First-principles data

At the r2SCAN+SOC level, AuCu2Mg intermetallic (#22) shows an electronic density of states near the Fermi level (within about 0.4 eV) of 0.291 states/eV per atom.
At the r2SCAN level, Cr5Te6Se2 (#12) shows an electronic density of states near the Fermi level (within about 0.4 eV) of 0.322 states/eV per atom, a spin polarisation of the electronic states near the Fermi level of 52.94 % and a maximum spin magnetic moment on a single atom of 3.307 Bohr magnetons.